Simulation summary

Task: estimate the DFT-PBEsol result for MgGeSb2 in P3m1, #156.
Answer: calculated band gap Eg 0.00 eV

Task: estimate the HISS+SOC result for Ba4SiGe in R-3m.
Answer: calculated band gap Eg 0.44 eV